Calculated properties

thermal Ir ALD on Ir(111) with CpIr(butadiene) as the precursor and N2H4 as the co-reactant, doses: 10 Pa for 2 s then 100 Pa for 10 s, with 5 s purges by a mean-field microkinetic model on r2SCAN+rVV10//rev-vdW-DF2 (worse than guessing on published processes) (remark: this model missed its lab check; the model has no sink for the precursor's carbon, so any that stays limits growth; no sign that the precursor is stable) => highest temperature of the ALD window (scanned from 50 to 400 °C) 400 °C